Relaxed structures from a DFT study of Zr on Mo's site beside an adatom of H in free-standing monolayer 2H-MoSe2

They can include metastable forms and reference structures, such as a clean host or a free molecule. Learned potentials proposed many of the starting structures, and made any amorphous part.

A slab (HMo35Se72Zr, charge +2, net moment 3 μB), relaxed in r2SCAN+rVV10:
109
Lattice="19.822 0 0 -9.911 17.1663 0 0 0 19" pbc="T T F"
Se -1.661 4.821 7.647
Se 4.905 16.194 7.647
Se 3.31 1.902 7.688
Se 6.617 1.91 7.669
Se 9.915 1.908 7.654
Se 13.211 1.909 7.655
Se 16.525 1.903 7.677
Se 0.006 2.017 7.651
Se 1.672 4.813 7.655
Se 4.967 4.769 7.663
Se 8.266 4.767 7.659
Se 11.565 4.767 7.654
Se 14.864 4.771 7.656
Se -3.307 7.643 7.655
Se 0.002 7.646 7.659
Se 3.311 7.64 7.656
Se 6.613 7.626 7.651
Se 9.916 7.624 7.659
Se 13.216 7.627 7.654
Se -4.951 10.484 7.663
Se -1.652 10.495 7.658
Se 1.648 10.493 7.652
Se 4.95 10.479 7.656
Se 8.265 10.48 7.663
Se 11.566 10.482 7.67
Se -6.584 13.32 7.677
Se -0.003 13.349 7.658
Se 3.291 13.341 7.658
Se 6.579 13.313 7.654
Se 9.918 13.348 7.687
Se -3.302 13.35 7.679
Se -8.138 16.144 7.687
Se -4.914 16.207 7.675
Se -1.642 16.211 7.662
Se 1.639 16.209 7.654
Se 8.168 16.153 7.65
Mo 6.634 0.001 9.333
Mo 9.915 0.003 9.319
Mo 1.685 2.938 9.332
Mo 4.962 2.866 9.332
Mo 8.272 2.86 9.321
Mo 11.562 2.861 9.315
Mo 14.863 2.863 9.317
Mo -1.666 2.951 9.322
Mo -3.312 5.741 9.317
Mo 0.004 5.741 9.32
Mo 3.319 5.739 9.321
Mo 6.616 5.729 9.319
Mo 9.918 5.718 9.317
Mo 13.214 5.723 9.316
Mo -1.654 8.592 9.319
Mo 1.657 8.595 9.317
Mo 4.964 8.578 9.317
Mo 8.258 8.573 9.319
Mo 11.57 8.572 9.321
Mo 14.865 8.579 9.32
Mo -6.595 11.422 9.334
Mo -3.299 11.435 9.327
Mo 0.001 11.444 9.319
Mo 3.296 11.434 9.317
Mo 6.6 11.422 9.32
Mo 9.91 11.437 9.332
Mo 8.211 14.239 9.331
Mo -4.951 14.304 9.346
Mo -1.642 14.305 9.326
Mo 1.644 14.303 9.318
Mo 4.94 14.292 9.319
Mo 6.523 17.132 9.321
Zr -9.886 17.152 9.328
Mo 3.283 17.164 9.316
Mo 3.402 0.005 9.363
Mo 11.603 14.22 9.364
Se 3.317 1.935 10.998
Se 6.628 1.918 10.986
Se 9.92 1.91 10.982
Se 13.21 1.909 10.976
Se 16.52 1.906 10.962
Se 0.004 2.05 11.017
Se -1.665 4.826 10.991
Se 1.671 4.826 10.993
Se 4.971 4.782 10.983
Se 8.269 4.771 10.978
Se 11.566 4.767 10.977
Se 14.862 4.771 10.976
Se -3.306 7.639 10.981
Se 0.003 7.648 10.978
Se 3.311 7.644 10.979
Se 6.612 7.627 10.983
Se 9.913 7.62 10.978
Se 13.217 7.621 10.982
Se -4.942 10.47 10.989
Se -1.645 10.49 10.985
Se 1.65 10.492 10.983
Se 4.947 10.477 10.979
Se 8.254 10.47 10.983
Se 11.563 10.468 10.987
Se -6.563 13.286 11.021
Se -3.285 13.341 10.989
Se 0.004 13.346 10.984
Se 3.289 13.34 10.977
Se 6.568 13.307 10.991
Se 9.892 13.326 10.999
Se 8.139 16.139 11.015
Se -4.873 16.208 11.022
Se -1.626 16.211 10.988
Se 1.643 16.209 10.981
Se 4.899 16.195 10.99
Se -8.001 16.065 11.176
H -9.319 16.87 11.353

A slab (HMo35Se72Zr, charge +2, net moment 1 μB), relaxed in r2SCAN+rVV10:
109
Lattice="19.822 0 0 -9.911 17.1663 0 0 0 19" pbc="T T F"
Se 3.311 1.905 7.704
Se 6.617 1.91 7.677
Se 9.914 1.909 7.661
Se 13.218 1.91 7.663
Se 16.539 1.898 7.692
Se 0.006 2.011 7.659
Se -1.655 4.82 7.651
Se 1.673 4.801 7.668
Se 4.966 4.768 7.673
Se 8.267 4.769 7.666
Se 11.568 4.768 7.664
Se 14.868 4.768 7.663
Se -3.303 7.641 7.663
Se 0.005 7.643 7.665
Se 3.312 7.64 7.662
Se 6.615 7.628 7.663
Se 9.916 7.627 7.666
Se 13.218 7.63 7.661
Se -4.949 10.488 7.669
Se -1.649 10.497 7.662
Se 1.652 10.493 7.66
Se 4.953 10.482 7.662
Se 8.267 10.486 7.674
Se 11.568 10.485 7.677
Se -6.593 13.333 7.69
Se 3.297 13.344 7.666
Se 6.593 13.322 7.67
Se -3.302 13.353 7.681
Se -0.002 13.35 7.662
Se 9.919 13.35 7.704
Se -8.152 16.154 7.67
Se -4.929 16.213 7.689
Se -1.644 16.213 7.669
Se 1.645 16.21 7.664
Se 4.912 16.194 7.652
Se 8.175 16.161 7.659
Mo 6.634 0.001 9.341
Mo 9.916 0.004 9.326
Mo 13.204 0.001 9.325
Mo 1.687 2.925 9.348
Mo 4.971 2.867 9.344
Mo 8.273 2.864 9.329
Mo 11.565 2.858 9.323
Mo 14.871 2.861 9.326
Mo -1.658 2.964 9.335
Mo -3.307 5.735 9.325
Mo 0.005 5.739 9.329
Mo 3.319 5.744 9.33
Mo 6.617 5.727 9.328
Mo 9.919 5.721 9.325
Mo 13.22 5.726 9.323
Mo -4.954 8.581 9.326
Mo -1.649 8.595 9.324
Mo 1.659 8.593 9.324
Mo 4.963 8.582 9.325
Mo 8.262 8.577 9.328
Mo 11.57 8.574 9.329
Mo -6.592 11.424 9.341
Mo -3.297 11.439 9.332
Mo 0.003 11.445 9.325
Mo 3.3 11.438 9.324
Mo 6.598 11.424 9.331
Mo 9.916 11.432 9.345
Mo 8.227 14.248 9.349
Mo -1.641 14.306 9.332
Mo 1.645 14.301 9.325
Mo 4.945 14.297 9.33
Mo 6.519 17.124 9.335
Mo 3.374 0.007 9.376
Mo 11.592 14.246 9.377
Mo -4.944 14.302 9.351
Zr -9.874 17.147 9.358
Se 3.323 1.936 11.013
Se 6.632 1.917 10.998
Se 9.92 1.909 10.99
Se 13.215 1.911 10.985
Se 16.529 1.904 10.971
Se 0.001 2.055 11.038
Se -1.661 4.832 11.007
Se 1.673 4.823 11.003
Se 4.971 4.784 10.994
Se 8.27 4.773 10.987
Se 11.569 4.768 10.983
Se 14.866 4.771 10.985
Se -3.302 7.64 10.985
Se 0.005 7.649 10.986
Se 3.312 7.646 10.99
Se 6.614 7.629 10.99
Se 9.915 7.622 10.987
Se 13.22 7.625 10.99
Se -4.939 10.473 10.996
Se -1.643 10.493 10.99
Se 1.652 10.493 10.988
Se 4.947 10.48 10.99
Se 8.256 10.473 10.994
Se 11.57 10.468 10.998
Se -6.566 13.294 11.023
Se -3.283 13.342 10.998
Se 0.004 13.347 10.991
Se 3.292 13.342 10.986
Se 6.574 13.31 11.002
Se 9.898 13.323 11.015
Se 8.135 16.143 11.039
Se -4.882 16.209 11.024
Se -1.626 16.211 10.996
Se 1.646 16.21 10.985
Se 4.899 16.193 11.007
Se -8.028 16.082 11.173
H -9.394 16.873 11.349

A slab (HMo35Se72Zr, charge +2, net moment 1 μB), relaxed in r2SCAN+rVV10:
109
Lattice="19.822 0 0 -9.911 17.1663 0 0 0 19" pbc="T T F"
Se 0.003 2.052 7.139
Se -8.131 16.14 7.139
Se 3.302 1.905 7.189
Se 6.614 1.908 7.171
Se 9.907 1.908 7.168
Se 13.2 1.909 7.182
Se 16.508 1.916 7.194
Se -1.671 4.826 7.162
Se 1.667 4.829 7.155
Se 4.961 4.771 7.171
Se 8.258 4.766 7.171
Se 11.555 4.766 7.172
Se 14.852 4.773 7.173
Se -3.311 7.641 7.169
Se 0 7.647 7.173
Se 3.308 7.641 7.17
Se 6.607 7.623 7.168
Se 9.907 7.621 7.172
Se 13.209 7.624 7.166
Se -4.948 10.476 7.169
Se -1.647 10.491 7.167
Se 1.651 10.493 7.169
Se 4.948 10.475 7.176
Se 8.255 10.474 7.182
Se 11.562 10.472 7.173
Se -6.565 13.303 7.161
Se -3.286 13.339 7.172
Se 0.003 13.346 7.169
Se 3.293 13.344 7.185
Se 6.567 13.3 7.169
Se 9.915 13.336 7.194
Se -4.893 16.192 7.155
Se -1.638 16.207 7.17
Se 1.637 16.211 7.176
Se 4.892 16.2 7.169
Se 8.161 16.154 7.25
Mo 9.907 0.005 8.834
Zr 0.094 0.052 8.83
Mo 4.96 2.861 8.831
Mo 8.262 2.858 8.832
Mo 11.548 2.86 8.836
Mo 14.851 2.871 8.84
Mo -1.68 2.957 8.837
Mo 1.678 2.967 8.834
Mo 0 5.741 8.833
Mo 3.312 5.74 8.832
Mo 6.608 5.724 8.832
Mo 9.906 5.717 8.832
Mo 13.205 5.726 8.832
Mo 16.502 5.741 8.833
Mo -1.656 8.593 8.831
Mo 1.655 8.593 8.833
Mo 4.959 8.574 8.835
Mo 8.253 8.568 8.836
Mo 11.564 8.57 8.832
Mo 14.859 8.577 8.831
Mo -3.296 11.433 8.831
Mo 0.001 11.443 8.833
Mo 3.298 11.431 8.838
Mo 6.592 11.419 8.846
Mo 9.914 11.423 8.84
Mo 13.224 11.418 8.833
Mo -8.188 14.23 8.836
Mo -4.937 14.293 8.832
Mo -1.639 14.3 8.832
Mo 1.639 14.304 8.838
Mo 4.946 14.298 8.847
Mo -6.5 17.133 8.833
Mo -3.282 17.162 8.831
Mo 3.275 17.162 8.846
Mo 16.372 0.002 8.858
Mo 8.19 14.174 8.858
Se 8.16 16.154 10.421
Se 3.304 1.906 10.476
Se 6.614 1.908 10.491
Se 9.903 1.909 10.499
Se 13.193 1.918 10.499
Se 16.504 1.939 10.494
Se 0.006 2.056 10.532
Se -1.67 4.83 10.506
Se 1.668 4.831 10.509
Se 4.962 4.77 10.491
Se 8.258 4.766 10.491
Se 11.554 4.77 10.493
Se 14.85 4.783 10.496
Se -3.311 7.643 10.494
Se -0.001 7.648 10.491
Se 3.306 7.639 10.495
Se 6.607 7.619 10.499
Se 9.91 7.618 10.493
Se 13.21 7.625 10.496
Se -4.946 10.475 10.494
Se -1.649 10.49 10.496
Se 1.646 10.49 10.499
Se 4.94 10.465 10.502
Se 8.259 10.464 10.499
Se 11.569 10.466 10.496
Se -6.561 13.303 10.506
Se -3.286 13.338 10.491
Se -0.002 13.344 10.499
Se 3.284 13.338 10.497
Se 6.553 13.285 10.533
Se 9.933 13.32 10.494
Se -8.125 16.141 10.532
Se -4.891 16.192 10.509
Se -1.641 16.207 10.495
Se 1.624 16.209 10.502
Se 4.872 16.196 10.533
H 7.885 15.995 11.861

A slab (HMo35Se72Zr, net moment 1 μB), relaxed in r2SCAN+rVV10:
109
Lattice="19.822 0 0 -9.911 17.1663 0 0 0 19" pbc="T T F"
Se 3.311 1.906 7.705
Se 6.614 1.908 7.681
Se 9.912 1.908 7.669
Se 13.216 1.907 7.667
Se 16.537 1.897 7.699
Se 0.003 2.008 7.657
Se -1.656 4.819 7.655
Se 1.669 4.795 7.679
Se 4.962 4.768 7.679
Se 8.263 4.768 7.67
Se 11.565 4.768 7.669
Se 14.868 4.768 7.668
Se -3.305 7.641 7.668
Se 0.003 7.643 7.669
Se 3.308 7.64 7.666
Se 6.611 7.628 7.671
Se 9.914 7.627 7.67
Se 13.216 7.629 7.669
Se -4.951 10.489 7.673
Se -1.653 10.497 7.669
Se 1.648 10.493 7.667
Se 4.949 10.482 7.665
Se 8.263 10.486 7.679
Se 11.566 10.485 7.681
Se -6.603 13.336 7.7
Se 3.294 13.342 7.669
Se 6.594 13.324 7.678
Se 9.917 13.346 7.705
Se -3.307 13.354 7.683
Se -0.006 13.35 7.668
Se -8.161 16.156 7.659
Se -4.939 16.217 7.699
Se -1.648 16.21 7.672
Se 1.641 16.208 7.667
Se 4.91 16.192 7.655
Se 8.174 16.16 7.656
Mo 6.636 0.001 9.343
Mo 9.912 0 9.328
Mo 1.688 2.908 9.349
Mo 4.97 2.865 9.346
Mo 8.268 2.864 9.331
Mo 11.565 2.858 9.325
Mo 14.865 2.862 9.327
Mo -1.653 2.96 9.335
Mo -3.307 5.737 9.327
Mo 0 5.743 9.331
Mo 3.315 5.749 9.333
Mo 6.615 5.724 9.33
Mo 9.915 5.72 9.326
Mo 13.219 5.722 9.325
Mo -4.955 8.583 9.329
Mo -1.651 8.594 9.327
Mo 1.656 8.591 9.327
Mo 4.955 8.584 9.327
Mo 8.262 8.576 9.33
Mo 11.565 8.574 9.331
Mo -6.594 11.42 9.343
Mo -3.3 11.441 9.334
Mo -0.001 11.445 9.327
Mo 3.299 11.437 9.326
Mo 6.59 11.422 9.332
Mo 9.915 11.43 9.346
Mo -1.647 14.304 9.334
Mo 1.644 14.3 9.326
Mo 4.937 14.296 9.33
Mo 8.238 14.251 9.349
Mo 6.522 17.118 9.334
Mo 3.289 17.163 9.326
Mo 3.348 0.012 9.375
Mo -4.946 14.3 9.352
Mo 11.575 14.261 9.375
Zr -9.874 17.145 9.35
Se 3.324 1.936 11.013
Se 6.629 1.914 10.997
Se 9.918 1.908 10.986
Se 13.214 1.908 10.984
Se 16.528 1.901 10.964
Se -0.001 2.048 11.037
Se -1.661 4.828 11.005
Se 1.669 4.814 10.996
Se 4.966 4.783 10.991
Se 8.267 4.771 10.987
Se 11.567 4.766 10.981
Se 14.866 4.769 10.984
Se -3.304 7.64 10.985
Se 0.003 7.648 10.987
Se 3.307 7.646 10.991
Se 6.609 7.629 10.986
Se 9.913 7.622 10.987
Se 13.218 7.623 10.986
Se -4.941 10.475 10.996
Se -1.647 10.493 10.99
Se 1.649 10.493 10.986
Se 4.944 10.48 10.991
Se 8.252 10.474 10.991
Se 11.568 10.469 10.998
Se -6.578 13.299 11.014
Se -3.29 13.344 10.998
Se 0.001 13.347 10.989
Se 3.29 13.341 10.986
Se 6.577 13.315 10.995
Se 9.896 13.32 11.013
Se 8.137 16.144 11.037
Se -4.895 16.214 11.014
Se -1.631 16.209 10.996
Se 1.643 16.208 10.984
Se 4.899 16.192 11.004
Se -8.042 16.087 11.172
H -9.408 16.871 11.345

A slab (HMo35Se72Zr, net moment 1 μB), relaxed in r2SCAN+rVV10:
109
Lattice="19.822 0 0 -9.911 17.1663 0 0 0 19" pbc="T T F"
Se 3.304 1.901 7.74
Se 6.61 1.909 7.711
Se 9.915 1.908 7.697
Se 13.214 1.907 7.697
Se 16.519 1.909 7.706
Se 0.013 2.007 7.664
Se -1.657 4.79 7.705
Se 1.667 4.801 7.702
Se 4.963 4.77 7.704
Se 8.264 4.767 7.699
Se 11.565 4.769 7.694
Se 14.868 4.772 7.697
Se -3.302 7.64 7.692
Se 0.002 7.641 7.695
Se 3.308 7.638 7.697
Se 6.611 7.629 7.699
Se 9.916 7.629 7.699
Se 13.217 7.629 7.697
Se -4.948 10.487 7.7
Se -1.65 10.494 7.697
Se 1.649 10.493 7.694
Se 4.952 10.485 7.697
Se 8.263 10.486 7.704
Se 11.564 10.49 7.71
Se -6.588 13.331 7.714
Se 3.296 13.346 7.695
Se 6.588 13.324 7.701
Se -3.303 13.353 7.712
Se -0.001 13.351 7.697
Se 9.918 13.357 7.74
Se -8.158 16.156 7.703
Se -4.927 16.21 7.714
Se -1.644 16.21 7.7
Se 1.645 16.209 7.692
Se 4.936 16.209 7.705
Se 8.181 16.154 7.664
Mo 9.915 -0.001 9.356
Mo 16.485 0.007 9.364
Zr 19.817 0.005 9.37
Mo 1.667 2.921 9.375
Mo 4.965 2.872 9.373
Mo 8.269 2.861 9.359
Mo 11.565 2.864 9.353
Mo 14.865 2.864 9.356
Mo 18.149 2.889 9.365
Mo -3.31 5.745 9.355
Mo 0.007 5.746 9.36
Mo 3.317 5.74 9.361
Mo 6.614 5.725 9.358
Mo 9.916 5.721 9.354
Mo 13.215 5.721 9.353
Mo -4.951 8.582 9.356
Mo -1.65 8.589 9.355
Mo 1.653 8.593 9.355
Mo 4.957 8.584 9.356
Mo 8.262 8.578 9.358
Mo 11.569 8.577 9.359
Mo -6.59 11.426 9.369
Mo -3.297 11.439 9.361
Mo 0.001 11.446 9.355
Mo 3.298 11.441 9.355
Mo 6.599 11.426 9.361
Mo 9.908 11.433 9.372
Mo -8.213 14.243 9.399
Mo -4.946 14.301 9.378
Mo -1.643 14.304 9.361
Mo 1.649 14.304 9.354
Mo 4.94 14.289 9.359
Mo 8.215 14.264 9.375
Mo -6.53 17.161 9.4
Mo -3.277 17.163 9.369
Mo 3.282 17.162 9.354
Se 3.316 1.928 11.031
Se 6.624 1.915 11.022
Se 9.92 1.909 11.013
Se 13.211 1.907 11.011
Se 16.508 1.915 11.019
Se -1.664 4.8 11.013
Se 1.667 4.818 11.029
Se 4.967 4.784 11.023
Se 8.268 4.77 11.014
Se 11.566 4.768 11.012
Se 14.866 4.774 11.011
Se -3.302 7.639 11.017
Se 0.002 7.646 11.017
Se 3.307 7.644 11.017
Se 6.61 7.63 11.015
Se 9.915 7.624 11.014
Se 13.219 7.623 11.013
Se -4.939 10.474 11.022
Se -1.645 10.49 11.016
Se 1.649 10.494 11.015
Se 4.946 10.483 11.016
Se 8.253 10.476 11.022
Se 11.566 10.475 11.022
Se -3.286 13.343 11.023
Se 0.005 13.348 11.016
Se 3.292 13.344 11.017
Se 6.573 13.316 11.029
Se 9.9 13.333 11.03
Se -1.628 16.209 11.022
Se 1.646 16.208 11.017
Se 4.923 16.209 11.013
Se 0.005 2.043 11.077
Se -6.564 13.296 11.051
Se 8.145 16.143 11.077
Se -4.884 16.206 11.051
Se -8.046 16.092 11.173
H -9.43 16.89 11.336

A slab (HMo35Se72Zr, net moment 1 μB), relaxed in r2SCAN+rVV10:
109
Lattice="19.822 0 0 -9.911 17.1663 0 0 0 19" pbc="T T F"
Se -8.151 16.148 7.137
Se 3.313 1.907 7.21
Se 6.614 1.906 7.204
Se 9.908 1.907 7.204
Se 13.207 1.907 7.214
Se 16.519 1.91 7.232
Se -0.002 2.027 7.17
Se -1.664 4.822 7.193
Se 1.666 4.802 7.202
Se 4.959 4.771 7.203
Se 8.259 4.767 7.202
Se 11.558 4.766 7.207
Se 14.858 4.772 7.205
Se -3.307 7.641 7.203
Se 0.002 7.645 7.2
Se 3.305 7.64 7.196
Se 6.607 7.625 7.204
Se 9.908 7.624 7.204
Se 13.212 7.628 7.204
Se -4.948 10.484 7.201
Se -1.648 10.493 7.2
Se 1.65 10.491 7.201
Se 4.946 10.477 7.202
Se 8.255 10.481 7.214
Se 11.565 10.479 7.209
Se -6.587 13.325 7.213
Se -3.293 13.344 7.202
Se 0 13.348 7.202
Se 3.295 13.343 7.211
Se 6.583 13.314 7.206
Se 9.917 13.333 7.223
Se -4.921 16.205 7.207
Se -1.642 16.206 7.201
Se 1.638 16.209 7.208
Se 4.896 16.195 7.194
Se 8.174 16.167 7.253
Zr 0.121 0.012 8.867
Mo 3.355 -0.001 8.866
Mo 9.906 -0.001 8.864
Mo 1.682 2.907 8.862
Mo 4.964 2.863 8.861
Mo 8.261 2.862 8.861
Mo 11.555 2.859 8.866
Mo 14.856 2.872 8.87
Mo -1.656 2.954 8.866
Mo -3.315 5.74 8.863
Mo -0.003 5.747 8.861
Mo 3.313 5.748 8.859
Mo 6.609 5.72 8.86
Mo 9.907 5.72 8.862
Mo 13.211 5.724 8.863
Mo -4.956 8.584 8.862
Mo -1.65 8.592 8.86
Mo 1.654 8.589 8.86
Mo 4.951 8.579 8.862
Mo 8.257 8.572 8.864
Mo 11.561 8.573 8.864
Mo -6.592 11.421 8.866
Mo -3.296 11.438 8.862
Mo 0.001 11.443 8.861
Mo 3.299 11.433 8.865
Mo 6.583 11.418 8.871
Mo 9.915 11.426 8.872
Mo 8.224 14.197 8.885
Mo -8.234 14.262 8.875
Mo -4.934 14.292 8.865
Mo -1.645 14.3 8.863
Mo 1.642 14.3 8.866
Mo 4.941 14.297 8.872
Mo 6.471 17.148 8.878
Mo -3.277 17.161 8.862
Mo 3.28 17.159 8.875
Se 8.179 16.155 10.449
Se 3.316 1.911 10.516
Se 6.614 1.907 10.519
Se 9.904 1.908 10.523
Se 13.201 1.914 10.526
Se 16.517 1.927 10.51
Se -1.662 4.827 10.533
Se 1.668 4.806 10.519
Se 4.958 4.772 10.517
Se 8.257 4.767 10.52
Se 11.557 4.769 10.52
Se 14.858 4.78 10.525
Se -3.306 7.643 10.52
Se 0.002 7.645 10.521
Se 3.304 7.638 10.524
Se 6.604 7.622 10.52
Se 9.909 7.622 10.522
Se 13.213 7.628 10.521
Se -4.944 10.482 10.525
Se -1.648 10.491 10.522
Se 1.647 10.488 10.522
Se 4.939 10.469 10.529
Se 8.254 10.471 10.523
Se 11.571 10.472 10.524
Se -6.579 13.321 10.524
Se -3.291 13.342 10.524
Se -0.003 13.345 10.524
Se 3.287 13.337 10.523
Se 6.568 13.296 10.543
Se 9.931 13.318 10.532
Se -4.916 16.206 10.521
Se -1.644 16.206 10.525
Se 1.627 16.206 10.527
Se 0.002 2.038 10.561
Se -8.138 16.151 10.602
Se 4.881 16.19 10.557
H 7.8 15.961 11.863

A slab (HMo35Se72Zr, charge +1), relaxed in r2SCAN+rVV10:
109
Lattice="19.822 0 0 -9.911 17.1663 0 0 0 19" pbc="T T F"
Se -1.654 4.825 7.645
Se 4.907 16.188 7.645
Se 3.314 1.909 7.699
Se 6.618 1.907 7.673
Se 9.912 1.908 7.66
Se 13.219 1.91 7.661
Se 16.549 1.892 7.696
Se 0.002 2.008 7.665
Se 1.673 4.795 7.675
Se 4.963 4.767 7.674
Se 8.265 4.77 7.662
Se 11.567 4.767 7.662
Se 14.868 4.764 7.661
Se -3.303 7.639 7.662
Se 0.004 7.643 7.663
Se 3.31 7.641 7.657
Se 6.614 7.626 7.664
Se 9.913 7.625 7.662
Se 13.215 7.63 7.66
Se -4.95 10.487 7.665
Se -1.652 10.499 7.659
Se 1.652 10.492 7.66
Se 4.95 10.48 7.657
Se 8.264 10.485 7.674
Se 11.569 10.482 7.673
Se -6.604 13.337 7.697
Se -0.006 13.349 7.659
Se 3.295 13.343 7.662
Se 6.597 13.321 7.676
Se 9.916 13.341 7.699
Se -3.304 13.353 7.673
Se -8.164 16.159 7.652
Se -4.941 16.218 7.696
Se -1.646 16.211 7.664
Se 1.645 16.209 7.662
Se 8.174 16.162 7.665
Mo 6.637 0.003 9.336
Mo 9.914 0.001 9.321
Mo 13.207 0 9.32
Mo 1.692 2.906 9.349
Mo 4.976 2.863 9.342
Mo 8.27 2.867 9.325
Mo 11.565 2.855 9.319
Mo 14.874 2.857 9.323
Mo -1.65 2.977 9.333
Mo -3.307 5.73 9.321
Mo -0.001 5.741 9.327
Mo 6.617 5.723 9.324
Mo 9.916 5.72 9.32
Mo 13.221 5.725 9.319
Mo 3.318 5.753 9.328
Mo -4.954 8.581 9.322
Mo -1.649 8.597 9.32
Mo 1.658 8.589 9.32
Mo 4.957 8.583 9.322
Mo 8.264 8.576 9.324
Mo 11.564 8.572 9.325
Mo -3.3 11.441 9.327
Mo 0.001 11.445 9.32
Mo 3.303 11.438 9.32
Mo 6.588 11.416 9.328
Mo 9.92 11.426 9.342
Mo 13.228 11.417 9.337
Mo -4.939 14.297 9.345
Mo -1.646 14.305 9.327
Mo 1.642 14.297 9.32
Mo 4.939 14.298 9.327
Mo 8.244 14.251 9.349
Mo 6.511 17.109 9.333
Mo 3.342 0.017 9.372
Mo 11.567 14.264 9.372
Zr -9.86 17.138 9.363
Se 3.33 1.94 11.013
Se 6.635 1.913 10.995
Se 9.918 1.908 10.982
Se 13.215 1.91 10.979
Se 16.537 1.898 10.962
Se -0.005 2.055 11.034
Se -1.661 4.839 11.007
Se 1.673 4.818 10.993
Se 4.969 4.783 10.987
Se 8.269 4.773 10.983
Se 11.569 4.766 10.975
Se 14.865 4.767 10.979
Se -3.303 7.639 10.978
Se 0.003 7.649 10.981
Se 3.309 7.648 10.989
Se 6.612 7.627 10.982
Se 9.913 7.619 10.984
Se 13.218 7.624 10.982
Se -4.94 10.473 10.99
Se -1.646 10.495 10.984
Se 1.651 10.492 10.98
Se 4.943 10.477 10.989
Se 8.253 10.472 10.987
Se 11.572 10.464 10.995
Se -6.577 13.299 11.006
Se -3.286 13.342 10.994
Se 0 13.346 10.984
Se 3.289 13.341 10.981
Se 6.577 13.31 10.992
Se 9.897 13.313 11.014
Se 8.13 16.145 11.034
Se -4.894 16.213 11.006
Se -1.629 16.209 10.99
Se 1.645 16.208 10.977
Se 4.891 16.187 11.006
Se -8.039 16.086 11.172
H -9.413 16.866 11.355

A slab (HMo35Se72Zr, charge +1, net moment 2 μB), relaxed in r2SCAN+rVV10:
109
Lattice="19.822 0 0 -9.911 17.1663 0 0 0 19" pbc="T T F"
Se 3.311 1.9 7.709
Se 6.612 1.908 7.683
Se 9.913 1.906 7.667
Se 13.214 1.905 7.667
Se 16.531 1.899 7.693
Se 0.005 2.007 7.656
Se -1.657 4.814 7.658
Se 1.669 4.796 7.675
Se 4.965 4.768 7.677
Se 8.264 4.765 7.67
Se 11.564 4.766 7.669
Se 14.867 4.768 7.667
Se -3.307 7.64 7.668
Se 0.004 7.641 7.67
Se 3.308 7.635 7.666
Se 6.611 7.626 7.669
Se 9.915 7.625 7.67
Se 13.215 7.626 7.668
Se -4.95 10.486 7.674
Se -1.653 10.493 7.669
Se 1.647 10.491 7.666
Se 4.951 10.481 7.666
Se 8.263 10.481 7.677
Se 11.564 10.484 7.684
Se -6.595 13.329 7.696
Se -0.004 13.349 7.669
Se 3.294 13.34 7.669
Se 6.589 13.32 7.673
Se 9.92 13.347 7.708
Se -3.307 13.352 7.687
Se -8.154 16.15 7.667
Se -4.932 16.212 7.696
Se -1.647 16.208 7.673
Se 1.64 16.208 7.667
Se 4.912 16.192 7.657
Se 8.175 16.155 7.657
Mo 6.636 -0.001 9.345
Mo 9.911 0.001 9.329
Mo -1.66 2.949 9.336
Mo 4.967 2.868 9.348
Mo 8.271 2.86 9.332
Mo 11.565 2.857 9.326
Mo 14.863 2.861 9.328
Mo -3.308 5.735 9.328
Mo 0.002 5.74 9.332
Mo 3.316 5.74 9.333
Mo 6.617 5.723 9.331
Mo 9.914 5.719 9.328
Mo 13.218 5.72 9.327
Mo -1.651 8.589 9.328
Mo 1.657 8.591 9.328
Mo 4.956 8.581 9.328
Mo 8.261 8.573 9.331
Mo 11.568 8.572 9.333
Mo 14.864 8.581 9.33
Mo -6.594 11.419 9.346
Mo -3.299 11.438 9.336
Mo -0.002 11.444 9.329
Mo 3.298 11.434 9.327
Mo 6.596 11.422 9.333
Mo 9.909 11.429 9.347
Mo 8.224 14.246 9.349
Mo -1.645 14.302 9.336
Mo 1.645 14.299 9.328
Mo 4.94 14.292 9.331
Zr -9.873 17.145 9.349
Mo 6.525 17.126 9.335
Mo 3.288 17.161 9.327
Mo 3.367 0.004 9.38
Mo 1.684 2.915 9.351
Mo 11.59 14.246 9.379
Mo -4.949 14.3 9.356
Se 3.323 1.932 11.015
Se 6.628 1.915 10.999
Se 9.92 1.907 10.99
Se 13.212 1.906 10.987
Se 16.522 1.903 10.972
Se 0.001 2.046 11.038
Se -1.663 4.823 11.005
Se 1.669 4.816 11.002
Se 4.969 4.784 10.995
Se 8.268 4.768 10.989
Se 11.565 4.765 10.984
Se 14.865 4.768 10.987
Se -3.305 7.638 10.988
Se 0.004 7.646 10.989
Se 3.308 7.642 10.992
Se 6.609 7.627 10.989
Se 9.914 7.62 10.989
Se 13.217 7.619 10.991
Se -4.94 10.472 11
Se -1.646 10.488 10.993
Se 1.648 10.491 10.989
Se 4.946 10.478 10.991
Se 8.251 10.469 10.995
Se 11.564 10.467 10.999
Se -6.57 13.29 11.025
Se -3.288 13.341 11
Se 0.003 13.346 10.992
Se 3.29 13.338 10.988
Se 6.572 13.31 11.002
Se 9.898 13.322 11.014
Se 8.138 16.139 11.035
Se -4.885 16.21 11.025
Se -1.629 16.207 10.999
Se 1.642 16.207 10.987
Se 4.901 16.192 11.004
Se -8.032 16.081 11.175
H -9.39 16.877 11.344
